Simulation summary

Within r²SCAN with the coupling to phonons, Sc3Se4 in Cmmm, no. 65 is found to have an electronic heat capacity coefficient calculated with r2SCAN, after any correction for spin-orbit interaction of 5.93 mJ/(mol K²).

Hf3TiC4 in Pm-3m was studied in Eliashberg theory (on r²SCAN's linear response, with PBEsol's spin-orbit correction), where its electronic heat capacity coefficient calculated with r2SCAN, after any correction for spin-orbit interaction equals 3.03 mJ/(mol K²), its anisotropic Eliashberg T_c (r2SCAN, with any spin-orbit correction) equals 0.0 K, its electron-phonon coupling constant λ equals 0.23, its r2SCAN superconducting transition temperature from isotropic Eliashberg theory including any spin-orbit correction equals 0.0 K, its product λ⟨ω²⟩ of EPC constant and mean square phonon frequency in r2SCAN, with any SOC correction equals 527 meV² and its logarithmic average phonon frequency ω_log equals 36.0 meV.